| Formula | Space group | System | Functional | Result |
|---|---|---|---|---|
| MgSb | Pbca | carriers: electrons | a thermal average over PBEsol's bands (fitted to HSE06's) | electrons' conductivity mass on HSE06's bands 0.346 mₑ |
| orthorhombic ScYTe<sub>6</sub> | Pmmn, orthorhombic | - | r2SCAN+rVV10 | bulk modulus 46 GPa |